Q: What does r2SCAN meta-GGA give for TaMoS4 in Pmma?
A: The width of the transparency window above the lowest plasmon is 0.00 eV, the spectral width of the hyperbolic region is 0.22 eV, the C*_ab is 5, the CIELAB lightness is 65, the color coordinate a* is -3 and the CIELAB b* is -4.

Q: What does r2SCAN+rVV10 give for NaCaBe4As4 in Cmmm?
A: The width of the transparency window above the lowest plasmon is 1.35 eV, the spectral width of the hyperbolic region is 1.43 eV, the C*_ab is 14, the CIELAB lightness is 48, the color coordinate a* is -3 and the CIELAB b* is -14.

Task: estimate the r2SCAN meta-GGA result for TiOCl in Pmmn.
Answer: width of the transparency window above the lowest plasmon 0.38 eV, spectral width of the hyperbolic region 1.70 eV, C*_ab 62, CIELAB lightness 69, color coordinate a* 14 and CIELAB b* 60

Q: What does r2SCAN meta-GGA give for K2Au in Pnma?
A: The width of the transparency window above the lowest plasmon is 0.61 eV, the spectral width of the hyperbolic region is 0.00 eV, the C*_ab is 65, the CIELAB lightness is 69, the color coordinate a* is -5 and the CIELAB b* is 65.

Task: estimate the r2SCAN meta-GGA result for AgCd2NbF6 in P-31m.
Answer: width of the transparency window above the lowest plasmon 1.11 eV, spectral width of the hyperbolic region 2.77 eV, C*_ab 3, CIELAB lightness 83, color coordinate a* 0.00 and CIELAB b* 3

Task: estimate the r2SCAN meta-GGA result for Sc3Ti2N5 in C2/m.
Answer: width of the transparency window above the lowest plasmon 0.00 eV, spectral width of the hyperbolic region 0.00 eV, C*_ab 11, CIELAB lightness 48, color coordinate a* -7 and CIELAB b* -9

Q: What does r2SCAN+rVV10 give for SrNi2Sb2 in I4/mmm?
A: The width of the transparency window above the lowest plasmon is 0.00 eV, the spectral width of the hyperbolic region is 0.00 eV, the C*_ab is 16, the CIELAB lightness is 75, the color coordinate a* is 2 and the CIELAB b* is 16.

Q: What does r2SCAN meta-GGA give for Li3MgPd2Ge2 in R-3m?
A: The width of the transparency window above the lowest plasmon is 0.00 eV, the spectral width of the hyperbolic region is 0.00 eV, the C*_ab is 28, the CIELAB lightness is 71, the color coordinate a* is 9 and the CIELAB b* is 27.

Q: What does r2SCAN meta-GGA give for BaTaO3 in Pm-3m?
A: The width of the transparency window above the lowest plasmon is 0.06 eV, the spectral width of the hyperbolic region is 0.00 eV, the C*_ab is 49, the CIELAB lightness is 53, the color coordinate a* is 4 and the CIELAB b* is 49.

Task: estimate the r2SCAN meta-GGA result for cubic perovskite BaOsO3.
Answer: width of the transparency window above the lowest plasmon 1.80 eV, spectral width of the hyperbolic region 0.58 eV, C*_ab 28, CIELAB lightness 54, color coordinate a* 13 and CIELAB b* 25

Task: estimate the r2SCAN meta-GGA result for Sr3Cu2O4Br2 in I4/mmm.
Answer: width of the transparency window above the lowest plasmon 0.00 eV, spectral width of the hyperbolic region 1.16 eV, C*_ab 5, CIELAB lightness 36, color coordinate a* 1 and CIELAB b* 5

Q: What does r2SCAN+rVV10 give for CaY2Te3 in C2/m?
A: The width of the transparency window above the lowest plasmon is 0.00 eV, the spectral width of the hyperbolic region is 0.00 eV, the C*_ab is 16, the CIELAB lightness is 39, the color coordinate a* is 9 and the CIELAB b* is -13.